Ga4NAs2P in R3m, at 7.5 GPa
functional: HSE
theoretical E_gap: 0.0 eV

orthorhombic URuB4 in Cmmm, No. 65, uniaxial strain ∥ [001]: +1%
functional: GGA-PBEsol
volume per atom: 10 Å³/atom

triclinic C6H8Cl6Cu2N4 in P-1, No. 2, -2.4% biaxial strain parallel to (001)
functional: DFT-LDA
remark: not the ground state
total magnetic moment per atom: 0.0 Bohr magnetons per atom

monoclinic ordered LaAl0.75In0.25 in C2/m, No. 12
functional: GGA-PBEsol
volume per atom: 26 Å³/atom

trigonal Mg3Cd2ZnS6 in P3m1, No. 156
functional: r²SCAN
ΔH_f: -1.3 eV per atom

monoclinic Ca2MnSbO6 in C2/m, No. 12, shear strain of +2.4% between the [001] and [010] directions
functional: HSE
remark: not the ground state
theoretical E_gap: 2.6 eV

hexagonal ScV2 in P6/mmm, No. 191
functional: optPBE-vdW
theoretical E_gap: 0.0 eV

monoclinic C4H6 in C2/m, No. 12
functional: PBEsol+D3(BJ)
remark: doubtful: it includes the strain energy of another functional's geometry
ΔH_f: 0.1 eV per atom

HfTiAsSb in P3m1, P3m1 order with 38% unlike pairs
functional: rev-vdW-DF2
remark: doubtful: it includes the strain energy of another functional's geometry
ΔH_f: -0.7 eV per atom

Hf3Pt2NiAl3 in P-62m, +2.4% uniaxial strain along [0001], other dimensions held
functional: HSE
theoretical E_gap: 0.0 eV

trigonal ordered In0.25Ga0.25Al0.5N in P3m1, No. 156
functional: GGA-PBEsol
theoretical minimum direct band gap: 1.135 eV

cubic WSe3 in Pm-3m, No. 221
functional: rev-vdW-DF2
theoretical E_gap: 0.0 eV